Calculated properties

formula	case	functional	remark	result
NH3(ads) → NH2(ads) + H(ads) on tetragonal MoSi2(110) (Mo/Si termination)	-	optB88-vdW//rev-vdW-DF2	not checked against measurements	reaction energy (each species adsorbed separately) 0.06 eV
elementary step CH2C* + O* → CHC* + OH* on Ru(10-15)	-	optB88-vdW//rev-vdW-DF2	not checked against measurements	reaction energy (each species adsorbed separately) -0.10 eV
the reaction CH2N* → HCN* + H* on W(110)	-	RPBE//rev-vdW-DF2	not checked against measurements	reaction energy (each species adsorbed separately) -0.79 eV
clean (110) facet of Mo	reaction [C4H9S]* + HfCl4 → Cl* + [C4H9S]HfCl3* at a full inhibitor layer of butanethiol (bound by BuSH → C4H9S* + ½ H2; 5.9 per nm²), less one molecule per cell,, surface cell area 1.54 nm²	r²SCAN+rVV10	not checked against measurements; the separated products may be too high	reaction energy (from the separated reactants to the separated products) 1.24 eV
Rh(111) with 9.1 F/nm² on the terrace	etch step *RhF3 + *F → RhF4(g) (the Rh is an adatom, and takes F from the terrace), 0.99 nm² supercell	RPBE//r²SCAN+rVV10	not checked against measurements; its electronic state is in doubt; r2SCAN+rVV10's magnetism here may be an artefact; the open-shell product is less sure	reaction energy (to the separated products) 0.03 eV; desorption energy of the gaseous product 0.52 eV; desorption energy of the gaseous product (from its lowest adsorbed form found) 0.46 eV
the reaction Al(CH3CH(CH2)CH3)3Cl* + Ti(N(CH3)2)2Cl* → Ti(CH3CH(CH2)CH3)(N(CH3)2)2Cl* + Al(CH3CH(CH2)CH3)2Cl* on Al-terminated Al3Ti(110)	-	RPBE//rev-vdW-DF2	this method puts whole depositions too far uphill	reaction energy (each species adsorbed separately) 0.72 eV
decomposition step of surface-bound cyclic C(CHC)CCHCHCH to cyclic C(CHC)CCCHCH plus adsorbed H on Ir(111)	-	optB88-vdW//rev-vdW-DF2	not checked against measurements	reaction energy (each species adsorbed separately) 0.32 eV
amorphous SiO2 surface with an OH density of 4.1 nm⁻²	reaction O-[C5H13O2Si]* + Ru(EtCp)(dmpd) → O-Ru(EtCp)* + [C5H13O2Si]dmpd (Ru(EtCp)(dmpd) = (2,4-dimethylpentadienyl)(ethylcyclopentadienyl)ruthenium) at a full inhibitor layer of trimethoxy(propyl)silane (bound by Si(nPr)(OMe)3 + H* → SiC5H13O2* + CH4O; 2.8 per nm²), less one molecule per cell,, surface cell area 1.45 nm²	r²SCAN+rVV10	not checked against measurements; one patch of a glass that a learned potential made; the slab has a lower form	reaction energy (from the separated reactants to the adsorbed products) 1.97 eV